Computed values

| Crystal | Case | Method | Integrated spin magnetization in the atom's Voronoi volume [electrons] |
|---|---|---|---|
| baddeleyite-type hafnium(IV) oxide | Hf-site Sr paired with an interstitial Cu atom, charge +2, spin 1/2, about C1 symmetry, nucleus: Hf with 7 O at 2.03 to 2.26 Å, 3.12 Å from the atom with the most spin | r2SCAN on HSE06 geometries | -0.004 |